PET-OMat-S+D3(BJ) (machine-learned potential) run on orthorhombic MgGeN2 (space group Pna21) finished: cell volume per atom = 11.8 Å3/atom
GGA-PBEsol run on L21 TiFe2Sn, -0.8% biaxial strain in the (001) plane finished: electronic density of states near the Fermi level (within about 0.2 eV) = 0.254 states/eV per atom, average Fermi velocity = 1.558 10⁵ m/s, E_strained − E_unstrained = 2.496 meV atom⁻¹, mean in-plane normal stress in the tension-positive convention = -3.220 GPa
GGA-PBE run on SrSnO2 (space group P2_1/m, #11) finished: conduction-band effective mass = 0.97 m_0
LDA run on Mn2CoFe (space group P4/mmm, #123) finished: cell volume per atom = 10.5 Å3/atom
PET-OMat-S (machine-learned potential) run on IrCo2Ni (space group Pmm2) (remark: without LO-TO splitting) finished: maximum zone-center phonon frequency (no LO-TO splitting) = 259 1/cm
GGA-PBEsol run on HfB (space group Fm-3m, #225), on the lattice of HfC finished: electronic density of states near the Fermi level (within about 0.2 eV) = 0.477 states/eV per atom, average Fermi velocity = 7.405 10⁵ m/s, direction-averaged ω_p = 7.651 eV, (ρλ)_avg over directions = 6.445 10⁻¹⁶ Ω m²
GGA-PBEsol run on L12 AlPt3 finished: calculated density = 17.49 g/cm³, average nearest-neighbour interatomic distance = 2.739 Å, lattice constant a = 3.874 Å, Al-site bond length averaged over the 12 nearest neighbours = 2.739 Å [measured: a = 3.876 Å (Cu3Au type); AlPt3 (phase not stated): density = 17.453 g/cm³ (X-ray)]
TPSS run on PbVCSn (space group P3m1, #156), at 12 GPa finished: calculated energy gap = 0.00 eV
GGA-PBE run on KLaZr2O6 (space group Pmm2, #25) (remark: doubtful) finished: harmonic average of the effective mass of holes over crystal directions = 1.971 m_0
GGA-PBE run on SbNb2PO10 (space group Pm, #6) finished: conduction-band effective mass = 0.79 m_0
GGA-PBEsol run on ordered Sn0.5Ge0.5O2 (space group P-42_1m, #113) finished: cell volume per atom = 10.8 Å3/atom
GGA-PBEsol run on BaSrSnTiO6 (space group Pmmm, #47) finished: conduction-band effective mass = 0.40 m_0
GGA-PBEsol run on SnSiO4 (space group Cc) finished: cell volume per atom = 16.6 Å3/atom
HSE run on BaPbRu2O6 (space group I-42m, #121) finished: net magnetic moment μ = 0.40 Bohr magnetons per atom
GGA-PBE run on PbO, isolated sheet, -1% biaxial strain in its plane finished: average nearest-neighbour interatomic distance = 2.342 Å, geometric thickness (center to center of the outermost atoms) = 2.427 Å, shortest O nearest-neighbour distance = 2.342 Å, first-shell O bond distance (max.) = 2.342 Å
GGA-PBE run on Heusler MnCo2Ga (space group Fm-3m) finished: electronic density of states near the Fermi level (within about 0.2 eV) = 0.589 states/eV per atom, average Fermi velocity = 2.018 10⁵ m/s, degree of spin polarisation around E_F = 67.86 %, largest on-site spin moment = 2.742 μB, direction-averaged ω_p = 2.181 eV, (ρλ)_avg over directions = 24.21 10⁻¹⁶ Ω m² [measured: ordered moment = 3 μB (L21, for Mn)]